Simulation summary

Calculations on t-phase Hf0.5Zr0.5O2 (P42/nmc) with 18.8% In (cation-site basis) and 4.69% compensating O vacancies (O-site basis) (σ = 0, single SQS configuration, Hf13Zr13In6O61) with DFT-LDA (remark: not checked against measurements; the tetragonal cell is distorted, and is tetragonal only on average; nearer to cubic than to tetragonal) yield a calculated energy gap (counting any defect levels) of 3.10 eV. With ωB97X-D3(BJ), we obtain for the gas-phase ligand exchange NbF5 + SiH2Cl2 → NbClF4 + SiH2ClF a Nb–Cl internuclear separation for the new bond in the first-listed product of 2.25 Å, a Mayer bond order of the first product's new niobium–chlorine bond of 1.12, a Hirshfeld charge of Nb in the first product of 1.06 e, an interatomic distance R(Si-F) of the newly created bond in the second product of 1.59 Å, a Mayer bond order (MBO) of the newly formed Si–F bond in the second product of 1.11 and a Hirshfeld atomic charge of Si in the second reaction product of 0.44 e. With rev-vdW-DF2//r²SCAN+rVV10, we obtain for MoO2Cl2 adsorbed on a full inhibitor layer of butanoic acid (bound by nPrCOOH + NH2* → C4H7O2* + NH3; 4.3 per nm²) on amorphous Si3N4 with 4.3 NH2 and 4.3 NH per 100 Å² of surface (1.16 nm² of surface per supercell) (remark: not checked against measurements; one patch of a glass that a learned potential made; the slab has a lower form) an adsorption energy for molecular (undissociated) adsorption, negative if favourable of -0.75 eV. Calculations on an O atom (in C3H7Cl3MoO; bonded to C and Mo) of the adsorbed product of the step O-MoCl4* + iPrOH → O-MoCl3(OiPr)* + HCl (earlier: MoCl5 binds at O-H and loses Cl as HCl) on OH-terminated α-cristobalite SiO2(101) bearing 4.9 single Si–OH groups per square nanometer (surface coverage 0.61 nm⁻²) with HSE06 ΔSCF on r²SCAN+rVV10 geometries (remark: not checked against measurements; the product may have lower forms) yield a core-level O 1s binding-energy shift (relative to O bonded to H and C in gaseous iPrOH) of -0.65 eV. Calculations on an isolated pair of neutral Ne and Ag atoms (lowest electronic state found, classical scattering by the repulsive part of the potential, by centre-of-mass energy) with scalar-relativistic ωB97M-V (remark: not checked against measurements) yield a diffusion cross-section Q⁽¹⁾ at E = 100 eV of 3.32 Å², a diffusion cross-section Q⁽¹⁾ at E = 300 eV of 1.93 Å², a diffusion cross-section Q⁽¹⁾ at E = 1000 eV of 0.961 Å² and a diffusion cross-section Q⁽¹⁾ at E = 3000 eV of 0.451 Å². Calculations on the reaction Al(C2H5)3F* + RhF5* → Al(C2H5)2F* + Rh(C2H5)F5* on Al/Rh-terminated RhAl(110) with harmonic transition-state theory on RPBE//rev-vdW-DF2 (remark: a bond is so stretched that an adsorbate may be little more than its pieces; the barrier may be far too high, as the path may not begin at the reactant's lowest pose; the path may not begin at the reactant's pose; only an estimate, as no saddle converged; a reactant or product has no intact minimum) yield a log10(k_f/s⁻¹) at 200 °C, per site at unit coverages of -4.8, a log10(k_f/s⁻¹) at 300 °C, per site at unit coverages of -1.7 and a log10(k_f/s⁻¹) at 400 °C, per site at unit coverages of 0.6. With ωB97X-D3(BJ), we obtain for gaseous Sb(NH2)3 (name: triamidoantimony) a ZPE of 2.095 eV. Calculations on the gas-phase reaction GeH2 → Ge + H2 with CCSD(T)//PBE0-D3(BJ) (remark: not checked against measurements) yield an enthalpy of reaction at 298 K of 121.1 kJ mol⁻¹. With ωB97M-V//ωB97X-D3(BJ), we obtain for the gas-phase dissociation AlPhCl → AlPh + Cl (remark: not checked against measurements) a bond dissociation energy D_0 of 3.49 eV. Calculations on the W(OH) adsorbate on W(110) with rev-vdW-DF2 (remark: this method missed its lab check) yield a formation energy referenced to solid W and gas-phase H2O and H2 of -0.14 eV. Calculations on the Co interstitial in alpha-alumina (R-3c, rhombohedral) (lowest-energy configuration for each charge state) with r2SCAN meta-GGA (remark: the supercell may bias an open shell's anisotropy; not checked against measurements) yield a lowest eigenvalue of the elastic dipole tensor in charge state +1, with the Fermi level at the VBM (positive for lattice expansion) of 11.3 eV, a middle eigenvalue of the elastic dipole tensor, charge state +1, E_F at the valence band maximum (positive for lattice expansion) of 11.3 eV and a P_max(q = +1, E_F = E_VBM), largest eigenvalue of the elastic dipole tensor (positive = expansion) of 26.5 eV. With HSE06 on r²SCAN geometries, we obtain for an In atom (bonded to 6 O at 2.10 to 2.44 Å) in a-In–Ga–Zn–O with cation ratio In:Ga:Zn = 3:1:1 (defect-free quenched configuration #1) (remark: such values missed their lab check, which had only other elements; a learned potential made the glass) an indium-115 quadrupolar coupling C_Q of 125 MHz. Calculations on the gas-phase reaction Cd(OEt)2 → CdH(OEt) + MeCHO with transition-state theory on r²SCAN-D4//PBE0-D3(BJ) (remark: not checked against measurements) yield a log10 of the high-pressure-limit rate constant in s⁻¹ at 200 °C of -1.2, a log10 of the high-pressure-limit rate constant in s⁻¹ at 300 °C of 1.3 and a log10 of the high-pressure-limit rate constant in s⁻¹ at 400 °C of 3.1. Calculations on a single gas-phase pair of neutral Ni and Se atoms (most stable electronic state found within the spin-unrestricted approach) with scalar-relativistic r²SCAN yield a number of excess majority-spin electrons at a distance of 0.25 Å of 0.00, a number of excess majority-spin electrons at a distance of 0.3 Å of 0.00, a number of excess majority-spin electrons at a distance of 0.35 Å of 2, a number of excess majority-spin electrons at a distance of 0.4 Å of 2, a number of excess majority-spin electrons at a distance of 0.45 Å of 4 and a number of excess majority-spin electrons at a distance of 0.5 Å of 0.00. Calculations on an extra Sn atom in organosilicate glass (SiCOH) with two methyl groups to three Si (Fermi level at mid-gap) with r2SCAN meta-GGA (remark: not checked against measurements; the glass is a bond-switching model; a higher charge may be more stable; no lower charge was tried) yield a most stable charge state of 0.00 e. Calculations on the Σ3 (110)/(114)[1-10] ATGB of CsCl-type NiAl with GGA-PBEsol (remark: not checked against measurements) yield a grain boundary energy per unit area of 0.751 J/m².